Calculated properties

r²SCAN+rVV10 predicts that the etch step (*O)2Si(OH)2 + H2O(g) → (*O)Si(OH)3 + *OH (H2O breaking the Si-O back bond, with a neighbouring group of the surface as the proton's relay; once the site has reacted with 1 H2O) on amorphous SiO₂ terminated with free OH groups at 1.4 per nm² (at the Si atom initially coordinated to four O atoms at 1.61, 1.63, 1.63 and 1.64 Å, breaking the 1.63 Å bond, 1.45 nm² supercell) (remark: not checked against measurements; one patch of a glass that a learned potential made; one site of one small amorphous model; the surface is metastable, as it has a lower form) has an energy change on adsorption of the intact reactant (negative if bound) of -0.71 eV and a relative energy of the product at the best site found (separated reactants as zero) of -0.72 eV. RPBE//r²SCAN+rVV10 predicts that the etch step (*Ge)(*GeH)GeCl2 + HCl(g) → (*Ge)GeCl3 + *GeH2 (HCl breaking the Ge-Ge chain bond; once the site has reacted with 1 HCl) on H-terminated Ge(110) (one H per surface Ge atom) (cell area 1.36 nm²) (remark: not checked against measurements) has an energy change on adsorption of the intact reactant (negative if bound) of -0.01 eV and a relative energy of the product at the best site found (separated reactants as zero) of 1.16 eV.